r²SCAN+D3(BJ) gives SnSi5C6 (space group P-4m2, no. 115) an atomic volume of 11.1 Å³ per atom.
r2SCAN gives La4Sc (space group R-3m, no. 166) (external pressure of 2 GPa) a cell parameter a of 3.579 angstrom, a lattice constant c of 43.23 angstrom, a mass density of 6.237 g/cm³, a nearest-neighbor distance averaged over all atoms of 3.458 angstrom, a shortest bond length from La to its first coordination sphere of 3.377 angstrom and a longest La–X distance (X = first-shell neighbor) of 3.684 angstrom.
PET-OMat-S (machine-learned potential) gives SrMg3Si2 (space group Pn-3m, no. 224) a ΔH_f of -0.05 eV/atom.
OFR2 predicts that SrMgAgSn2 (space group I-4m2, no. 119) (under uniaxial strain of -3% in the [001] direction) has an atomic volume of 25.5 Å³ per atom.
SCAN predicts that Sc2GeSe (space group R-3m, no. 166) (same cell size and shape as Sc2GeS) has an average DOS within approximately ±0.2 eV of the Fermi level of 0.202 states/eV per atom and a Fermi velocity averaged over the Fermi surface of 5.736 10⁵ m/s.
PET-OMAD-S (machine-learned potential) predicts that RbTlO2 (space group R-3m, no. 166) has a G_H of 29.07 GPa, a modulus of elasticity (Hill average) of 77.63 GPa, a C11 of 122.7 GPa, a C12 of 75.87 GPa, a C13 of 45.93 GPa and a C33 of 128.2 GPa.
r2SCAN gives AgCuCdSiTe4 (space group I-4) (+1% biaxial strain in the (110) plane) (remark: without LO-TO splitting) a highest optical phonon frequency at Γ of 341 cm^-1.
PET-OMAD-S (machine-learned potential) predicts that SrAs2Se4 (space group P1, no. 1) has a ΔH_f of -0.60 eV/atom.